formula; system; theory; remark; result
Si0.5Ge0.5(100)-(2×1) with its dimer atoms each bearing one F; etch step (*Si)2(*SiF)GeF + HF(g) → (*Si)(*SiF)GeF2 + *SiH (HF breaking the Ge-Si back bond), site with one Ge atom initially bonded to one F (1.74 Å) and three Si (2.40, 2.41, 2.46 Å), 1.22 nm² surface cell; transition-state theory on ωB97M-V//r2SCAN+rVV10; "r2SCAN+rVV10 missed its lab check on barriers; one random arrangement of the alloy"; "log10 of the reaction rate per free site (s⁻¹) from the gas at 1 Torr and 25 °C -20.9; log10 of the reaction rate per free site (s⁻¹) from the gas at 1 Torr and 250 °C -10.7; log10 of the reaction rate per free site (s⁻¹) from the gas at 1 Torr and 600 °C -5.2; common logarithm of the elementary-step rate constant in s⁻¹ at 25 °C, referenced to the adsorbed state -19.9; common logarithm of the elementary-step rate constant in s⁻¹ at 250 °C, referenced to the adsorbed state -5.9; common logarithm of the elementary-step rate constant in s⁻¹ at 600 °C, referenced to the adsorbed state 1.5"
α-cristobalite SiO2(101) with 4.9 single silanols per nm²; "etch step (*O)2(*S)SiF + H2O(g) → (*O)(*S)SiF(OH) + *OH (H2O breaking the Si-O back bond; S in place of one of the site's O neighbours), 1.63 nm² cell"; transition-state theory on HSE06-D3(BJ)//r2SCAN+rVV10; r2SCAN+rVV10 missed its lab check on barriers; "log10 of the reaction rate per free site (s⁻¹) from the gas at 1 Torr and 25 °C -19.3; log10 of the reaction rate per free site (s⁻¹) from the gas at 1 Torr and 250 °C -10.3; log10 of the reaction rate per free site (s⁻¹) from the gas at 1 Torr and 600 °C -5.3; common logarithm of the elementary-step rate constant in s⁻¹ at 25 °C, referenced to the adsorbed state -18.4; common logarithm of the elementary-step rate constant in s⁻¹ at 250 °C, referenced to the adsorbed state -5.5; common logarithm of the elementary-step rate constant in s⁻¹ at 600 °C, referenced to the adsorbed state 1.4"
dimerized Si(100)-(2×1) with one terminal Si-F bond per dimer atom; "etch step (*Ge)2(*SiF)SiF + HF(g) → (*Ge)(*SiF)SiF2 + *GeH (HF breaking the Si-Ge back bond; Ge in place of two of the site's Si neighbours), lateral cell size: 1.18 nm²"; transition-state theory on rev-vdW-DF2//r2SCAN+rVV10; r2SCAN+rVV10 missed its lab check on barriers; "log10 of the reaction rate per free site in s⁻¹ from the gas phase at 1 Torr and 25 °C -13.9; log10 of the reaction rate per free site in s⁻¹ from the gas phase at 1 Torr and 250 °C -6.8; log10 of the reaction rate per free site in s⁻¹ from the gas phase at 1 Torr and 600 °C -2.8; decadic logarithm of the barrier-crossing rate constant in s⁻¹ from the adsorbed state at 25 °C -9.7; decadic logarithm of the barrier-crossing rate constant in s⁻¹ from the adsorbed state at 250 °C -0.4; decadic logarithm of the barrier-crossing rate constant in s⁻¹ from the adsorbed state at 600 °C 4.5"
otherwise H-covered Ge(001)-2×1; reaction SiCl4(g) → SiCl3* + Cl* (dissociative adsorption) at the two atoms of one dimer (bare Ge and bare Ge), 2.56 nm² cell; transition-state theory on RPBE//r2SCAN+rVV10; r2SCAN+rVV10 missed its lab check on barriers; "log10 of the reaction rate per free site in s⁻¹ from the gas at 1 Torr and 300 °C -6.7; log10 of the reaction rate per free site in s⁻¹ from the gas at 1 Torr and 400 °C -5.5; log10 of the reaction rate per free site in s⁻¹ from the gas at 1 Torr and 500 °C -4.5"